Calculated properties

FeSeS(001) surface (space group P213, No. 198), film thickness 13.8 Å by TASK -> ionization potential 4.85 eV